compound; symmetry; method; result
CaMgH; No. 129; phonons alone in PBEsol, at 300 K; electron MFP at 300 K 9.5 nm
BiBr3; No. 167; r2SCAN+rVV10; conduction-band effective mass 0.46 m0